First-principles data

According to PBE+D3(BJ), orthorhombic SiAsCl (Ima2, #46) has a lattice constant a of 5.734 Å, a length of lattice vector b of 9.521 Å, a lattice constant c of 5.873 Å, a crystallographic density Dx of 2.868 g/cm³, an avg. NN distance rNN of 2.296 Å and a shortest center-to-vertex distance in the Cl coordination polyhedron of 2.351 Å. At the optB88-vdW level, hexagonal PtRu (P-6m2, #187) (under biaxial strain of -1.5% in the (11-20) plane) shows a near-Fermi-level density of states (DOS, window half-width ≈ 0.2 eV) of 1.392 states/eV per atom, an average vF of 3.517 10⁵ m/s, a strain energy of 8.254 meV/atom and a half-trace of the in-plane stress tensor (compression negative) of -5.839 GPa. According to GGA-PBEsol, orthorhombic Pt2Co3Fe3 (Pmmm, #47) (+2.25% strain applied along the [100] axis) has a maximum first-shell bond length around platinum of 2.605 Å. At the GGA-PBEsol level, zincblende PbTe (remark: doubtful: it includes the strain energy of another functional's geometry) shows a total energy with respect to the NaCl-type structure of 278.5 meV/atom. At the GGA-PBEsol level, hexagonal LaB2 (P6/mmm, #191) (under biaxial strain of +3% in the (11-20) plane) shows a lattice constant a of 3.345 Å, a lattice constant c of 4.388 Å, a crystallographic density Dx of 6.470 g/cm³, an avg. NN distance rNN of 2.169 Å, a shortest center-to-vertex distance in the B coordination polyhedron of 1.806 Å and a maximum first-shell bond length around boron of 2.096 Å. According to r2SCAN0, cubic ordered Sn0.5Si0.5O2 (F-43m, #216) has a computed electronic band gap of 6.07 eV. According to r2SCAN meta-GGA, tetragonal SnPbO3 (P4mm, #99) has a crystallographic density Dx of 9.016 g/cm³, an avg. NN distance rNN of 2.143 Å, a lattice constant a of 4.086 Å and a ⟨d⟩ from the Sn site to its 5 NNs of 2.046 Å. As measured, SnPbO3 (phase not stated) has a density of 8.1 g/cm³. At the rev-vdW-DF2 level, hexagonal BN (+1.12% shear, axes [1-100] and [11-20]) shows an avg. NN distance rNN of 1.445 Å, a shortest center-to-vertex distance in the N coordination polyhedron of 1.445 Å and a maximum first-shell bond length around nitrogen of 1.453 Å.